Relaxed structures from a DFT study of the gas-phase ligand exchange W(CH3)3F3 + Al(CH3)3 → W(CH3)4F2 + Al(CH3)2F

They can include metastable forms and fragments. Learned potentials proposed many of the starting structures.

A free molecule (4 C, 2 F, 12 H and 1 W atoms, singlet), relaxed in ωB97X-D3(BJ):
19
pbc="F F F"
W 0.307 -0.268 0.586
C -1.028 0.755 -0.771
H -2.038 0.339 -0.613
H -1.073 1.823 -0.503
H -0.785 0.672 -1.836
C -1.07 0.705 1.872
H -0.766 0.361 2.875
H -0.96 1.798 1.824
H -2.121 0.435 1.699
C 1.69 0.557 -0.815
H 1.831 1.606 -0.498
H 2.646 0.031 -0.651
H 1.425 0.528 -1.877
C 0.056 -1.715 -0.967
H 0.059 -1.363 -2.003
H -0.895 -2.234 -0.754
H 0.871 -2.445 -0.818
F 1.722 0.286 1.695
F 0.129 -1.87 1.554

The products' complex (1 Al, 6 C, 3 F, 18 H and 1 W atoms, singlet), relaxed in ωB97X-D3(BJ):
29
pbc="F F F"
W -0.17 -0.143 -0.95
C 1.598 -0.466 -2.063
H 1.481 -0.266 -3.138
H 1.905 -1.515 -1.918
H 2.363 0.195 -1.638
C -0.802 -1.486 -2.501
H -1.834 -1.826 -2.335
H -0.766 -0.975 -3.474
H -0.147 -2.367 -2.557
C -2.004 0.689 -1.595
H -2.128 1.636 -1.054
H -2.045 0.865 -2.678
H -2.813 -0.001 -1.305
F 0.391 1.66 -1.086
F 1.382 0.025 0.597
F -0.936 0.765 0.898
Al 0.544 0.92 1.924
C -0.544 -1.815 0.286
H 0.088 -2.641 -0.083
H -1.601 -2.097 0.141
H -0.354 -1.666 1.354
C 1.15 2.764 2.032
H 1.174 3.247 1.043
H 2.165 2.828 2.462
H 0.493 3.366 2.684
C 0.377 -0.242 3.489
H -0.649 -0.63 3.616
H 0.634 0.294 4.419
H 1.047 -1.118 3.429

An intermediate (1 Al, 6 C, 3 F, 18 H and 1 W atoms, singlet), relaxed in ωB97X-D3(BJ):
29
pbc="F F F"
W -0.995 0.181 -0.235
C -3.12 0.369 0.094
H -3.455 -0.48 0.708
H -3.315 1.296 0.651
H -3.699 0.383 -0.838
C -1.856 -1.644 -0.966
H -1.067 -2.254 -1.424
H -2.342 -2.219 -0.164
H -2.606 -1.411 -1.735
C -1.469 2.156 -0.913
H -1.671 2.78 -0.029
H -0.582 2.542 -1.43
H -2.338 2.18 -1.584
F -0.997 0.342 1.61
F -0.226 0.083 -1.933
F 0.794 1.414 0.089
Al 1.996 0.192 0.498
C 2.554 0.47 2.345
H 3.106 1.42 2.457
H 1.69 0.517 3.03
H 3.223 -0.33 2.709
C 3.207 -0.146 -0.988
H 2.662 -0.246 -1.941
H 3.786 -1.074 -0.836
H 3.94 0.669 -1.11
C 0.627 -1.481 0.383
H 1.413 -1.629 1.157
H -0.192 -2.011 0.889
H 0.93 -2.068 -0.494

The reactants' complex (1 Al, 6 C, 3 F, 18 H and 1 W atoms, singlet), relaxed in ωB97X-D3(BJ):
29
pbc="F F F"
W -0.89 1.039 0.598
C -0.997 0.447 2.65
H -0.471 -0.518 2.722
H -0.498 1.164 3.314
H -2.036 0.303 2.979
C -1.864 -0.831 0.507
H -1.976 -1.039 -0.568
H -1.282 -1.63 0.978
H -2.856 -0.751 0.975
C -1.468 2.839 1.548
H -0.823 3.124 2.386
H -1.357 3.574 0.729
H -2.523 2.818 1.859
F 0.868 1.406 1.002
F -2.3 1.576 -0.474
F -0.045 0.576 -1.149
Al 1.312 -0.799 -1.503
C 0.413 -1.772 -2.957
H -0.57 -2.175 -2.654
H 0.247 -1.141 -3.848
H 1.016 -2.637 -3.289
C 1.371 -1.75 0.243
H 1.327 -1.138 1.161
H 2.365 -2.234 0.281
H 0.632 -2.563 0.336
C 2.856 0.351 -1.895
H 3.752 -0.248 -2.137
H 2.676 1.016 -2.758
H 3.124 0.991 -1.036
